First-principles data

exchange reaction ZrHF<sub>3</sub>(g) + SiH<sub>4</sub>(g) → ZrH<sub>2</sub>F<sub>2</sub>(g) + SiH<sub>3</sub>F(g) by ωB97M-V//ωB97X-D3(BJ) (remark: not checked against measurements; the saddle lies below the separated products) => activation enthalpy at 298 K (from separated reactants, singlet path) 94.5 kJ/mol
non-crystalline ZrF<sub>4</sub>, reaction ZrH* + F* + SiH4(g) → ZrH2* + SiH3F(g) at a top Zr atom (originally bonded to 6 F), surface unit cell of 1.39 nm² by ωB97M-V//r2SCAN+rVV10 (remark: not checked against measurements; one site of one small amorphous model) => reaction energy of the ligand's uptake 0.94 eV
amorphous In-Ga-Zn oxide (In:Ga:Zn = 1:3:6), Zn atom (neighbours O at 1.93, 1.95, 2.02, 2.25 and 2.32 Å; nearest metal Ga at 2.99 Å; 5.19 Å from the defect) at an O vacancy holding one H (charge 0; as H on metal; the missing O was bonded to 2 Ga and 2 Zn; nearest metals Ga at 1.8 Å, Ga at 2.1 Å, Zn at 2.5 Å, Zn at 2.9 Å and Zn at 2.9 Å) by HSE06 on r2SCAN geometries (remark: not checked against measurements; a learned potential made the glass; the isotropic part lacks core polarization; this form is never the stable one in HSE06) => isotropic ⁶⁷Zn hyperfine coupling 14.2 MHz, principal ⁶⁷Zn hyperfine value (smallest in size) 13.6 MHz, principal ⁶⁷Zn hyperfine value (middle in size) 13.7 MHz, principal ⁶⁷Zn hyperfine value (largest in size) 15.4 MHz
Pca2_1 HfO<sub>2</sub> (101) slab in vacuum (8 cation layers), polar axis c, 1 × (3 O replaced by 2 N) per face per 36 Å² cell, faces labeled by the as-cut polarization by HSE06 on r2SCAN+rVV10 geometries (remark: not checked against measurements; the film left that phase as it relaxed, and what it became depends on the search; the bare film is only metastable) => energy change from the bare film (per 3 O replaced by 2 N, taking up NH3 and giving off H2O, negative if favorable) 3.344 eV
Si<sub>3</sub>H<sub>8</sub>* → SiH<sub>3</sub>SiH<sub>2</sub>SiH<sub>2</sub>* + H* on the Ni/Si-terminated NiSi(010) surface (lattice parameters b < a < c) by r2SCAN+rVV10//rev-vdW-DF2 (remark: not checked against measurements; an adsorbate has partly split) => reaction energy (each species adsorbed separately) -1.24 eV
clean (100) surface of germanium with p(2×2) ordering of buckled dimers, N atom (in C2H6N; bonded to 2 C, and to Ge of the surface) of the adsorbed product of the step ZrCp(NMe2)3 → Zr(C5H5)(NMe2)2* + NMe2*, θ = 0.78 nm⁻² by HSE06 ΔSCF on r2SCAN+rVV10 geometries (remark: its lab check passed, but had no case like this; the product may have lower forms) => core-level N 1s binding energy (from the vacuum level of the adsorbate-free surface, calibrated to one measured line) 402.50 eV
amorphous SiO<sub>2</sub> bearing 4.1 OH groups per square nanometer, surface O atom (bonded to Si, and to Si of the adsorbate; 0.4 Å below the adsorbate-free surface's top heavy atom) beside the adsorbed product of the step O-SiMe(OMe)2* + H2O → O-SiMe(OH)(OMe)* + MeOH (earlier: SiMe(OMe)3 binds at O-H and loses OMe as MeOH), θ = 0.69 nm⁻² by r2SCAN ΔSCF on r2SCAN+rVV10 geometries (remark: its lab check passed, but had no case like this; one small patch, and a learned potential made the glass; the surface is metastable, as it has a lower form; the product may have lower forms) => core-level O 1s binding energy (from the vacuum level of the adsorbate-free surface, calibrated to one measured line) 537.95 eV, core-level O 1s binding-energy shift (relative to the substrate's own line) -0.25 eV, initial-state part of the O 1s shift (relative to the substrate's own line) -0.33 eV, final-state (screening) part of the O 1s shift (relative to the substrate's own line) 0.08 eV
interstitial H in amorphous SnO2, 156-atom sample no. 3, Fermi level at the conduction band minimum, against ½H2 by DD-PBE0 (remark: a learned potential made the glass; not checked against measurements; includes a lasting rearrangement of the glass) => formation energy at the most stable site (charge -1, as a hydroxyl beside two trapped electrons) -0.31 eV